PET-OMAD-S (machine-learned potential) predicts that tetragonal YSc4N5 (110) in I4/mmm (6.9 Å film) has a surface energy γ of 1.21 J m⁻².

MACE-MPA-0 (machine-learned potential) predicts that hexagonal Zr3Zn in P63/mmc has an enthalpy of mixing ΔH_mix with respect to pure P63/mmc zirconium and P63/mmc zinc of -106.3 meV atom⁻¹.

DFT (r2SCAN) gives rhombohedral yttrium oxide (Y2O3) in R-3c a G_VRH of 66.81 GPa, a VRH-averaged elastic modulus E of 174.2 GPa, a stiffness matrix element C11 of 271.5 GPa, a stiffness matrix element C12 of 135.0 GPa, a stiffness matrix element C13 of 94.86 GPa and a stiffness matrix element C33 of 182.8 GPa. In the lab, Y2O3 (Ia-3) shows a shear modulus of 67 GPa and a Young's modulus of 174 GPa (ceramic).

PBE+D3(BJ) predicts that Sb substituting for Nb in HfNbS4 in P2/m (1 in 4) has a substitutional energy of 2.47 eV.

DFT-PBEsol predicts that rhombohedral ordered In0.8Ga0.2P0.2As0.8 in R3m (remark: without LO-TO splitting) has a maximum zone-center phonon frequency (no LO-TO splitting) of 339 cm⁻¹.

DFT (r2SCAN) predicts that monoclinic In2Ga3AlAs6 in Cm (remark: doubtful: it includes the strain energy of another functional's geometry) has a formation energy per atom of -0.45 eV per atom.

DFT-PBE gives alpha-boron (0001) (12.5 Å film) (remark: doubtful: it includes the strain energy of another functional's geometry) a surface energy γ of 3.50 J m⁻².

PBE0@PBE gives a (11-20) film of SrPbCl4 (about 8 Å thick ({110} on the underlying cubic axes), with Ca for the outermost Pb) a calculated direct band gap of 6.050 eV.

DFT (r2SCAN) predicts that orthorhombic ZrPtGe2 (100) in Pmn21 (6.2 Å film) has a calculated energy band gap of 0.00 eV.

DFT (r2SCAN) gives the (010) surface of In4GaAlN6 in Cm (5.1 Å film) an IP of 4.93 eV.

PET-OMAD-S+D3(BJ) (machine-learned potential) predicts that triclinic Hf4TiSnS12 in P-1 has a cell volume per atom of 19.9 Å^3/atom.

hybrid DFT (HSE06) predicts that Sn substituting for In in InAl2N3 in P21 (1 in 4) has a calculated largest energy gap near the Fermi level of 2.065 eV and a calculated E_LUMO − E_HOMO of 0.000 eV.